Within LDA, substitutional bismuth on the selenium site in cubic Cu$_{4}$OSe (P$\bar{4}$3m) (1 out of 4) is found to have a theoretical energy gap between occupied and unoccupied states of 0.000 eV.

Substitutional selenium on the arsenic site in orthorhombic GaInPAs (I2$_{1}$2$_{1}$2$_{1}$) (1 out of 8) was studied in PBE+D3, where its theoretical energy gap between occupied and unoccupied states equals 0.000 eV.

Within PBEsol, a neutral boron-site vacancy (site 1 of 5) in monoclinic B$_{5}$NP$_{4}$ (Cm) (30-atom supercell) is found to have a theoretical energy gap between occupied and unoccupied states of 0.000 eV.

Within PBEsol, substitutional indium on the cadmium site in orthorhombic ZnCdO$_{2}$ (Pmn2$_{1}$) (25% In substitution) is found to have a theoretical energy gap between occupied and unoccupied states of 0.000 eV.

In4P2AsSb (Amm2) was studied in PBE, where its theoretical energy gap between occupied and unoccupied states equals 0.000 eV.

In substituting for Ge in GeSi3 (P-4m2) (1 in 8) was studied in GFN1-xTB (tight binding), where its theoretical energy gap between occupied and unoccupied states equals 0.000 eV.

Within PBE, substitutional carbon on the nitrogen site (next to 1 Ga and 3 In) in hexagonal GaIn$_{2}$N$_{3}$ (P6$_{3}$mc) (5.56% C substitution) is found to have a theoretical energy gap between occupied and unoccupied states of 0.000 eV.

Neutral interstitial lithium in monoclinic Cd$_{5}$S$_{2}$SeTe$_{2}$ (Cm) (30-atom supercell) was studied in WC, where its theoretical energy gap between occupied and unoccupied states equals 0.000 eV.

Within LAK, a neutral aluminum-site vacancy (site 3 of 3) in orthorhombic Al$_{2}$InP$_{3}$ (Pmm2) (24-atom supercell) is found to have a theoretical energy gap between occupied and unoccupied states of 0.000 eV.

vacancy-ordered double perovskite SnCs$_{2}$Cl$_{6}$ was studied in RPBE, where its theoretical energy gap between occupied and unoccupied states equals 2.720 eV.

Neutral interstitial hydrogen in tetragonal WMoPb$_{2}$O$_{8}$ (I$\bar{4}$) (24-atom supercell) was studied in HSE06@PBE, where its theoretical energy gap between occupied and unoccupied states equals 1.882 eV, its M$_{tot}$ per cell equals 1 μB and its largest local magnetic moment (spin contribution) equals 0.740 μB.

Within PBEsol, Sn substituting for Mo (site 1 of 2) in WMo3Se8 (P-6m2) (1 in 9) is found to have a theoretical energy gap between occupied and unoccupied states of 0.000 eV.

Within PW91, a neutral bismuth-site vacancy in rhombohedral InGaAsBi (R3m) (28-atom supercell) is found to have a theoretical energy gap between occupied and unoccupied states of 0.000 eV.

Neutral gallium on the arsenic site in cubic Ga$_{4}$SbAs$_{3}$ (P$\bar{4}$3m) (32-atom supercell) was studied in WC, where its theoretical energy gap between occupied and unoccupied states equals 0.000 eV.

Within LDA, trigonal WMoS$_{2}$Te$_{2}$ (P3m1) is found to have a theoretical energy gap between occupied and unoccupied states of 0.000 eV.

A neutral magnesium-site vacancy in orthorhombic NiMgF$_{4}$ (Cmmm) (24-atom supercell) was studied in HSEsol, where its theoretical energy gap between occupied and unoccupied states equals 0.422 eV.

Substitutional iron on the molybdenum site in trigonal MoWS$_{2}$Se$_{2}$ (P3m1) (1 out of 4) was studied in HSE06, where its theoretical energy gap between occupied and unoccupied states equals 0.131 eV, its M$_{tot}$ per cell equals 2 μB and its largest local magnetic moment (spin contribution) equals 3.006 μB.

A neutral calcium-site vacancy (15-fold site) in monoclinic AuCa$_{2}$N (P2$_{1}$/m) (32-atom supercell) was studied in vdW-DF-C09, where its theoretical energy gap between occupied and unoccupied states equals 0.000 eV.

Within HSE06, the neutral cadmium self-interstitial in monoclinic BiCdO$_{2}$Br (P2$_{1}$/m) (30-atom supercell) is found to have a theoretical energy gap between occupied and unoccupied states of 1.711 eV.

Substitutional carbon on the nitrogen site (site 1 of 6) in trigonal AlGa$_{2}$N$_{3}$ (P3m1) (16.7% C substitution) was studied in HSE06, where its theoretical energy gap between occupied and unoccupied states equals 0.000 eV.

Substitutional iron on the molybdenum site (next to 6 S) in rhombohedral Mo$_{2}$S$_{3}$Se (R3m) (1 out of 8) was studied in LDA, where its theoretical energy gap between occupied and unoccupied states equals 0.000 eV.

Neutral tellurium on the germanium site in α-GaGeTe (24-atom supercell) was studied in r2SCAN+D3(BJ), where its theoretical energy gap between occupied and unoccupied states equals 0.000 eV and its theoretical maximum bandgap in the neighbourhood of the Fermi energy equals 0.262 eV.

A neutral Sb interstitial in zinc-blende GaSb (F-43m) (32-atom cell) was studied in PBE, where its theoretical energy gap between occupied and unoccupied states equals 0.000 eV.

Within PBEsol, a neutral Sn vacancy (site 1 of 4) in SnGe (P3m1) (32-atom cell) is found to have a theoretical energy gap between occupied and unoccupied states of 0.000 eV.

Within PBE, the neutral strontium self-interstitial in trigonal SrGe$_{2}$ (P$\bar{3}$m1) (27-atom supercell) is found to have a theoretical energy gap between occupied and unoccupied states of 0.000 eV.

Substitutional lead on the thallium site (10-fold site) in tetragonal TlS (I4/mcm) (1 out of 16) was studied in LDA, where its theoretical energy gap between occupied and unoccupied states equals 0.000 eV.

Within PBE+D3, substitutional indium on the mercury site in trigonal HgTe (P3$_{2}$21) (1 out of 12) is found to have a theoretical energy gap between occupied and unoccupied states of 0.000 eV.

Neutral indium on the phosphorus site (site 3 of 3) in monoclinic In$_{6}$NP$_{5}$ (P2) (24-atom supercell) was studied in AM05, where its theoretical energy gap between occupied and unoccupied states equals 0.000 eV.

rocksalt SnTe (Fm$\bar{3}$m) was studied in PBEsol, where its theoretical energy gap between occupied and unoccupied states equals 0.000 eV.

Within PBE, a neutral Pb-on-Se antisite in Pb2SSe (R-3m) (52-atom cell) is found to have a theoretical energy gap between occupied and unoccupied states of 0.000 eV.

A neutral Bi-on-Te antisite (next to 3 Bi) in SnBiSbTe4 (R3m) (28-atom cell) was studied in rev-vdW-DF2, where its theoretical energy gap between occupied and unoccupied states equals 0.000 eV.

Within r2SCAN+D3(BJ), a substitutional bromine atom in trigonal Te (P3$_{1}$21) (1 out of 27) is found to have a theoretical energy gap between occupied and unoccupied states of 0.000 eV.